{"compound": "Ni2Al3", "space_group": "P-3m1", "system": "I trapped at a vacancy of Ni", "method": "RPBE on rescaled r²SCAN geometries", "remark": "not checked against measurements; the lowest interstitial has a host atom off its site, which may take a high barrier to reach; in the undisturbed crystal it would dissolve less, bind to vacancies much more strongly and perhaps move faster", "log10 of the vacancies per host atom needed to trap half of the I (100 °C)": -16.8, "log10 of the vacancies per host atom needed to trap half of the I (400 °C)": -9.2, "log10 of the vacancies per host atom needed to trap half of the I (800 °C)": -5.7}
{"compound": "monoclinic (P21/c) HfO2 with Sc on 6.25% of the cation sites and V on 6.25% of the cation sites", "system": "stress-free, one quasi-random Hf28Sc2V2O64 cell", "method": "r²SCAN+rVV10", "remark": "not checked against measurements", "mean optical permittivity": 4.86}
{"compound": "gallium nitride (GaN)", "system": "Ca–In complex (Ca(Ga)–In(Ga)), charge 0, spin 1/2, about C1 symmetry, nucleus: Ga with 4 N at 1.92 to 1.98 Å, 1.98 Å from the atom with the most spin", "method": "HSE06", "quadrupole coupling eQVzz/h of ⁶⁹Ga [MHz]": 26.1, "field-gradient asymmetry η": 0.33, "net spin on the atom (in its Voronoi cell) [electrons]": -0.005, "net s spin on the atom (in its PAW sphere) [electrons]": -0.005, "net p spin on the atom (in its PAW sphere) [electrons]": -0.011, "net d spin on the atom (in its PAW sphere) [electrons]": 0.009}
{"compound": "amorphous HfO2 with a surface fluorine density of 6.7 nm⁻²", "system": "surface Hf atom (bonded to 6 O, and to F of the adsorbate; 3.7 Å below the adsorbate-free surface's top heavy atom) beside intact adsorbed MoF6, at a coverage of 0.84/nm²", "method": "r²SCAN on r²SCAN+rVV10 geometries", "remark": "one small patch, and a learned potential made the glass; the surface is metastable, as it has a lower form; a bond of the surface opens", "Bader charge of Hf (ground state) [e]": 2.65, "Bader charge of Hf (with the core hole, counting its charge) [e]": 2.81}
{"compound": "gas-phase dissociative ionization e⁻ + AlH(NMe2)2 → AlH(NMe2) + NMe2⁺ (rearranged) + 2 e⁻", "method": "r²SCAN-D4//ωB97X-D3(BJ)", "remark": "not checked against measurements", "thermochemical threshold energy at 0 K [eV]": 9.57}
{"compound": "Si42C10O64 model of amorphous silicon oxycarbide containing 9 at.% carbon and no hydrogen", "system": "reaction Si-C + HCl → Si-Cl + H-C of one molecule with one Si-C bond, typical-bond average, N = 3", "method": "r²SCAN+rVV10", "remark": "barely checked against measurements; the glass is a bond-switching model; probably about 0.2 eV too low, to judge by coupled cluster on molecules", "transition-state energy (relative to the free gas and the empty glass) [eV]": 3.24, "activation barrier (from the molecule's lowest state beside the bond) [eV]": 2.58}
{"compound": "adsorbate-free Cu (111) facet", "system": "surface Cu atom (bonded to H and 9 Cu, and to Si of the adsorbate; level with the adsorbate-free surface's top heavy atom; one of 2 alike) beside intact adsorbed SiH2(NEt2)2, at a coverage of 0.67/nm²", "method": "r²SCAN+rVV10", "bond length Cu-H [Å]": 1.64, "shortest bond length Cu-Cu [Å]": 2.50, "longest bond length Cu-Cu [Å]": 2.61, "bond length Cu-Si (to the adsorbate) [Å]": 2.36}
{"compound": "zinc oxide (ZnO)", "system": "Cr dopant on a Zn site, q = +1, 3 unpaired e⁻, directional avg., excl. free-carrier scattering", "method": "HSE06 (partly with r²SCAN force constants) + T-matrix and Boltzmann transport", "remark": "the same calculation in r2SCAN missed its lab check on dopants that give free carriers; the defect's scattering is probably a little low; leaves out scattering by the defect's spin or reorientation", "threshold defect concentration (lowering the lattice thermal conductivity at 300 K by 10%) [cm⁻³]": 2e+19, "threshold defect concentration (lowering the lattice thermal conductivity at 300 K by 50%) [cm⁻³]": 3e+20}
{"compound": "amorphous In-Ga-Zn oxide (In:Ga:Zn = 3:2:1)", "system": "O atom (bonded to 2 In and 2 Zn; 3.75 Å from the defect) at an O vacancy holding one H (charge +1; as H on metal; the missing O was bonded to 2 In, 1 Ga and 1 Zn; nearest metals Ga at 1.8 Å, Zn at 2.1 Å, In at 2.2 Å, In at 2.5 Å and In at 3.4 Å)", "method": "HSE06 on r²SCAN geometries", "remark": "such values missed their lab check; a learned potential made the glass", "quadrupole coupling C_Q of ¹⁷O [MHz]": -1.79}
{"compound": "amorphous SiBCN (hydrogen content 8 at.%, cell composition Si28B24N54C8H10)", "system": "reaction B-N + HBr → B-Br + H-N of one molecule with one B-N bond, at one 1.44 Å bond picked as typical, with the attacked B bonded to 2 N and 1 C, and the leaving N to 1 H and 2 B at angles of 104° and 114° to the bond, before the molecule comes", "method": "r²SCAN+rVV10", "remark": "the glass is a bond-switching model", "Bader charge of the attacked B [e]": 2.16, "Bader charge of the leaving N [e]": -2.00}
{"compound": "the reaction CH3OH* → CH3* + OH* on Mo(321) precovered with 7.2 Cl per nm²", "system": "1.11 nm² cell", "method": "harmonic transition-state theory on rev-vdW-DF2", "remark": "this method missed its lab check on clean surfaces' barriers", "log10 of the forward rate constant in s⁻¹ (200 °C)": 4.4, "log10 of the forward rate constant in s⁻¹ (300 °C)": 6.1, "log10 of the forward rate constant in s⁻¹ (400 °C)": 7.3, "log10 of the backward rate constant in s⁻¹ (300 °C, per site at unit coverages)": -7.5}
{"compound": "Pd6 cluster on Ti(0001)", "system": "most stable cluster geometry obtained, surface reaction not included", "method": "RPBE", "remark": "the same calculation in r2SCAN+rVV10 missed its lab check; the slab's magnetism may be an artefact", "binding energy per atom against isolated adatoms (positive if bound) [eV]": 0.06, "binding energy per atom against free atoms (positive if bound) [eV]": 4.29, "energy to split into adsorbed clusters of 3 and 3 atoms [eV]": 0.02}
{"compound": "silicon (Si)", "space_group": "Fd-3m, #227", "system": "Si-site Cd impurity at the 90-degree Shockley partial dislocation, Burgers vector 1/6⟨112⟩, line along ⟨110⟩, glide plane (111), core structure: glide set, with the double-period reconstruction, one defect per 15.4 Å of line", "method": "r²SCAN", "distance from Cd to its nearest atom (in the bulk, charge -1) [Å]": 2.48, "Löwdin charge of Cd (in the bulk, charge -1) [e]": 1.28, "Hirshfeld moment of Cd (in the bulk, charge -1) [μB]": 0.14}
{"compound": "•N≡Ga3 dangling bond with an added Cl, near the interface of Si3N4 on polar-face Al0.25Ga0.75N", "system": "1.0 Å deep in Al0.25Ga0.75N, interface 2, N-face (000-1) Al0.25Ga0.75N/Si3N4", "method": "HISS", "remark": "one site in one model; a metastable level in HSE06; a lower structure may be missing; the passivant doesn't stay bonded at the defect; the defect moves or rebonds away from this site; the same calculation in HSE06 missed its lab check", "transition level above valence band of Al0.25Ga0.75N (-1/-2) [eV]": 2.12}
{"compound": "surface reaction TiF4(ad) → TiF3(ad) + F(ad) on the Si termination of C54-TiSi2(111) in the presence of 10.3 preadsorbed Cl atoms per nm²", "system": "lateral cell area: 1.36 nm²", "method": "harmonic transition-state theory on rev-vdW-DF2", "remark": "this method missed its lab check on clean surfaces' barriers; the surface itself rearranges; the layer rearranges into a lower form than its reference; counts from the reactant's rearranged layer; the top may be too high, as its layer is in a higher form than the reactant's; may include a further rebuilding of the surface; a lower path, on which other bonds change too, may exist; only an estimate, as no saddle converged; may be too fast, as any rise to the separated fragments isn't counted", "log10 of the forward rate constant in s⁻¹ (200 °C)": -15.2, "log10 of the forward rate constant in s⁻¹ (300 °C)": -10.6, "log10 of the forward rate constant in s⁻¹ (400 °C)": -7.3}
{"compound": "gaseous Zr(vinyl)4", "system": "name: tetravinylzirconium", "method": "binary-encounter-Bethe (BEB) theory on G0W0 levels//ωB97X-D3(BJ)", "remark": "not checked against measurements", "total electron-impact ionization cross section at 70 eV [Å²]": 27.3, "total electron-impact ionization cross section at 100 eV [Å²]": 26.1, "total electron-impact ionization cross section at 200 eV [Å²]": 20.3, "total electron-impact ionization cross section at 500 eV [Å²]": 11.7, "total electron-impact ionization cross section at 1000 eV [Å²]": 7.05}